Computed values

Al5PSb2As2 in Cm, #8 by DFT-PBEsol -> average nearest-neighbor distance around As (CN = 4) 2.479 Å, average nearest-neighbor distance around Sb (CN = 4) 2.635 Å
Al8N2P4SbAs in Fmm2 by DFT-r2SCAN -> average nearest-neighbor distance around As (CN = 4) 2.412 Å
CsRbCd2SbAs in Imm2, #44 by DFT-r2SCAN -> average nearest-neighbor distance around As (CN = 4) 2.828 Å
Ba4Pt8AsP3 in C222, #21 by DFT-r2SCAN -> average nearest-neighbor distance around As (CN = 4) 2.435 Å
InGa5Sb3BiAs2 in Pm, #6 by DFT-r2SCAN -> average nearest-neighbor distance around As (CN = 4) 2.519 Å, average nearest-neighbor distance around Bi (CN = 4) 2.724 Å
InAl3Sb2As2 in P1, #1 by DFT-HSE06 -> average nearest-neighbor distance around As (CN = 4) 2.548 Å
In8Al4P6Sb3As3 in Cm, #8 by DFT-r2SCAN -> average nearest-neighbor distance around As (CN = 4) 2.587 Å, average nearest-neighbor distance around Sb (CN = 4) 2.728 Å
Ga2In8As3PSb6 in Pm, #6 by DFT-r2SCAN -> average nearest-neighbor distance around As (CN = 4) 2.683 Å, average nearest-neighbor distance around P (CN = 4) 2.624 Å
In5GaAs2Sb4 in Cm by DFT-r2SCAN -> average nearest-neighbor distance around As (CN = 4) 2.663 Å
In2AlPSbAs in Pm, #6 by DFT-r2SCAN -> average nearest-neighbor distance around As (CN = 4) 2.618 Å, average nearest-neighbor distance around Sb (CN = 4) 2.737 Å
Ag2Ge4As3P3 in P1 by DFT-r2SCAN -> average nearest-neighbor distance around As (CN = 4) 2.478 Å
Cd2Si2SbAs3 in C2 by DFT-HSE06 -> average nearest-neighbor distance around As (CN = 4) 2.520 Å, average nearest-neighbor distance around Sb (CN = 4) 2.670 Å